Formula; Symmetry; System; Functional; Remark; Result
LaMoO4; C2/c; at 300 K; r²SCAN+U; -; "upper cut-off frequency enclosing 50% of the integrated spectral thermal conductivity κ(ω) 61 cm^-1; upper cut-off frequency enclosing 90% of the integrated spectral thermal conductivity κ(ω) 329 cm^-1"
AgP₂Se₆; #15; -; r²SCAN+rVV10; -; upper limit of the phonon spectrum 453 cm^-1
Mg2SnO4; Pbam; at 300 K; DFT (r2SCAN); -; "Λ_median of heat-carrying phonons 25 nm; median group speed of heat-conducting phonon modes 4.1 km s⁻¹; median relaxation time of heat-carrying phonons 6.2 ps"
Na₃OsH₇; #136; -; DFT (r2SCAN); -; ΔHf -0.4 eV per atom
Sr₂FeAl₃O₈; #4; -; r²SCAN+U and HSE06; -; "maximum e33 over all directions 1.01 C m⁻²; largest longitudinal piezoelectric charge coefficient 10.4 pC/N; max. shear d coefficient 11.4 pC/N; magnitude of dh 7.0 pC/N; maximum longitudinal piezoelectric voltage coefficient g33* 116 mV m/N; (k_t²)_max 9.5 %"
Cu₂B₂Se₃S; #5; -; DFT (r2SCAN); -; theoretical band gap 1.7 eV
σ-Nb₂Al; -; at 300 K; DFT (r2SCAN); "metallic, and in good metals electrons carry most of the heat; the lattice part leaves out scattering by electrons, so may be too high"; "a-axis κph within one 100 nm crystallite 6.8 W/mK; b-axis lattice thermal conductivity of a single 100 nm grain 6.8 W/mK; intragranular κ_lat along the c axis (grain size 100 nm) 12 W/mK"
Ga5O7(OH); P63mc; -; DFT (r2SCAN); signs depend on the cell's orientation; "piezoelectric stress coefficient e15 0.40 C m⁻²; piezoelectric stress coefficient e31 0.26 C m⁻²; piezoelectric stress coefficient e33 0.07 C m⁻²"